crystal; space group; functional; result
BaSrMn2O5 (barium strontium manganese oxide); P4/mmm; r²SCAN+U; "mean force-constant self-term for Ba 121 N/m; mean force-constant self-term for Sr 146 N/m; mean force-constant self-term for Mn 282 N/m; mean force-constant self-term for O 154 N/m"
BeBr2 (beryllium bromide); Ibam; r²SCAN+rVV10; "mean force-constant self-term for Be 120 N/m; mean force-constant self-term for Br 92 N/m"
ZnFeIrO6; P-31c; r²SCAN+U; "mean force-constant self-term for Zn 95 N/m; mean force-constant self-term for Fe 295 N/m; mean force-constant self-term for Ir 687 N/m; mean force-constant self-term for O 205 N/m"
ZrGeO4; I41/a; r2SCAN meta-GGA; "mean force-constant self-term for Zr 343 N/m; mean force-constant self-term for Ge 516 N/m; mean force-constant self-term for O 267 N/m"
FeK2C4O4; Fddd; r2SCAN meta-GGA; "mean force-constant self-term for K 31 N/m; mean force-constant self-term for Fe 729 N/m; mean force-constant self-term for C 635 N/m; mean force-constant self-term for O 473 N/m"
ordered Ga0.8Al0.2Sb; R3m; r²SCAN+rVV10; "mean force-constant self-term for Ga 132 N/m; mean force-constant self-term for Al 140 N/m; mean force-constant self-term for Sb 153 N/m"
GaSr2SbSe5; Cmc21; r²SCAN+rVV10; "mean force-constant self-term for Sr 64 N/m; mean force-constant self-term for Ga 145 N/m; mean force-constant self-term for Sb 101 N/m; mean force-constant self-term for Se 89 N/m"
Fe4O3F5; Cmcm; r²SCAN+U; "mean force-constant self-term for Fe 243 N/m; mean force-constant self-term for O 222 N/m; mean force-constant self-term for F 106 N/m"